Simulation summary

Task: estimate the HSE06//r2SCAN+rVV10 result for the TiO₂ termination of the clean tetragonal SrTiO₃(001) surface (1.21 nm² cell).
Answer: valence-band maximum (VBM) of the upper half-slab on the absolute vacuum scale -6.16 eV and lowest unoccupied state in the upper half of the slab, referenced to the vacuum level -3.30 eV

Q: What does HSE06 give for Hf on Y's site next to interstitial H in cubic Y2O3 (Ia-3) (charge +1, spin 1/2, on the Y site with 6 O at a mean 2.28 Å, about C1 symmetry, nucleus: Hf with 6 O at 2.11 to 2.12 Å, part of the defect, 4.42 Å from the atom with the most spin) (remark: this charge is never the stable one; the isotropic part lacks core polarization)?
A: The hafnium-177 hyperfine interaction tensor eigenvalue closest to zero is 4.60 MHz, the ¹⁷⁷Hf A-tensor eigenvalue of intermediate magnitude is 4.63 MHz and the principal component of A(¹⁷⁷Hf) with the largest absolute value is 6.34 MHz.

Task: estimate the LAK ΔSCF on r2SCAN geometries result for a Zn atom (neighbours O at 1.89, 1.90 and 1.91 Å; nearest metal Zn at 2.85 Å; 3.72 Å from the defect) at an O vacancy (charge +2; the missing O was bonded to 1 In and 3 Zn; nearest metals Zn at 1.7 Å, Zn at 1.9 Å, Zn at 2.5 Å, In at 2.7 Å and Zn at 3.3 Å) in a-InZnO (In:Zn = 1:5) (remark: not checked against measurements; a learned potential made the glass; includes a lasting rearrangement of the glass; without the cell's charged background, about 0.2 eV higher per unit of positive charge).
Answer: Zn 2p core-level binding energy shift relative to the Zn average in the defect-free film 0.88 eV

Task: estimate the HISS result for an Ir-for-Zr substitution (Ir_Zr) in m-ZrO₂ (net spin 0 μB at charge -1 and 1 μB at charge -2) (remark: a lower electronic state was found; one charge is never the lowest (negative U); one vibration describes it poorly; such values missed their lab check).
Answer: dimensionless Huang–Rhys coupling constant S for the defect relaxing in charge state -1 from its charge -2 geometry 110, energy of the effective phonon mode at charge -1, 1D configuration coordinate for the -1/-2 transition 27 meV and energy of the effective phonon mode at charge -2, 1D configuration coordinate for the -1/-2 transition 17 meV

Q: What does r2SCAN give for an O atom (bonded to 3 Ga; 2.99 Å from the defect) at an O vacancy (charge 0; the missing O was bonded to 1 In and 2 Ga; nearest metals Ga at 1.3 Å, Ga at 1.4 Å, In at 2.6 Å, Ga at 3.3 Å and In at 3.7 Å) in amorphous In-Ga oxide (In:Ga = 1:5) (remark: not checked against measurements; a learned potential made the glass; with the core hole its sign may differ)?
A: The O 1s XPS binding energy shift (initial-state approximation) referenced to the mean of all O sites in the defect-free film is 0.10 eV and the initial-state oxygen 1s core-electron binding energy minus that of the same atom without the defect is -0.24 eV.

Q: What does HISS give for As on Ga's site near the interface of Al2O3 on As-terminated GaAs(001) (2.5 Å into the GaAs from interface 2, the lower As-terminated (001) face of GaAs against Al2O3, at a site bonded to 4 As) (remark: one site in one model; the same calculation in HSE06 missed its lab check)?
A: The (+2/0) charge transition level above the VBM of GaAs is 0.32 eV.

Q: What does HSE06-D3(BJ)//r2SCAN+rVV10 with a ωB97M-V cluster correction give for the etch step (*Si)2(*SiI)SiI + Br(g) → (*Si)2SiIBr + *SiI• (Br• breaking the Si-Si dimer bond) on I-terminated Si(100)-(2×1), one I per dimer atom (1.18 nm² cell) (remark: not checked against measurements; a ligand bridges two atoms, which the equation doesn't show; includes the strain of a crowded layer; without the halogen atom's spin-orbit coupling)?
A: The reaction energy relative to the separated reactants is 0.34 eV.

Q: What does RPBE on r2SCAN geometries give for an extra La atom in amorphous NbN (relaxed from the largest voids, mean over sites) (remark: not checked against measurements; a learned potential made the glass; an estimate, as the glass settled further at some sites)?
A: The solution energy relative to bulk La is -0.11 eV.

Q: What does r2SCAN+rVV10//rev-vdW-DF2 give for the reaction H2O* → OH* + H* on Si-terminated IrSi(011) (axes b < a < c) precovered with 5.1 OH per nm² (1.57 nm² cell) (remark: the same calculation in rev-vdW-DF2 missed its lab check on clean surfaces' barriers; the layer rearranges into a higher form than its reference, and a lower one may exist)?
A: The reverse barrier referenced to the products adsorbed separately is 1.15 eV.

Task: estimate the HSE06 result for the vacancy-S pair (V_Zn–S_O) in wurtzite ZnO (charge -1, spin 1/2, about Cs symmetry, nucleus: Zn with 3 O at 1.94 to 1.96 Å and 1 S at 2.31 Å, 2.31 Å from the atom with the most spin) (remark: this charge is never the stable one; the isotropic part lacks core polarization).
Answer: isotropic hyperfine coupling constant of ⁶⁷Zn -6.44 MHz and ⁶⁷Zn anisotropic hyperfine constant b (A∥ = a + 2b) 2.33 MHz

Task: estimate the PBEsol on rescaled r2SCAN geometries result for a pair of fluorine atoms substituting for ruthenium in off-center positions in hexagonal Ru (P6₃/mmc, no. 194) (96-site supercell, 3.73 Å apart, on lattice sites 3.79 Å apart, sharing no host neighbours, each F beside 3 Ru) (remark: the same calculation in r2SCAN missed its lab check on indium's pairs in Cu and Ag; may include binding to the vacancy beside F).
Answer: E_bind (> 0 attractive, < 0 repulsive) 0.005 eV

Task: estimate the r2SCAN-D4 on a saddle from the learned potential OrbMol-v2 result for the gas-phase ligand-exchange reaction RuOF₄ + SiH₂Cl₂ → RuOClF₃ + SiH₂ClF (remark: not checked against measurements; DFT didn't confirm this saddle).
Answer: relative electronic energy of the singlet TS for step 1 of 2 (separated reactants taken as zero) 7.8 kJ/mol